First-principles data

Compound  Space group  Theory  Vibrational free energy (50 K) [meV/atom]  Vibrational free energy (100 K) [meV/atom]  Vibrational free energy (200 K) [meV/atom]  Vibrational free energy (298 K) [meV/atom]  Vibrational free energy (600 K) [meV/atom]  Vibrational free energy (1000 K) [meV/atom]
PtSnS  No. 29  DFT-r2SCAN  35  31  14  -13  -140  -368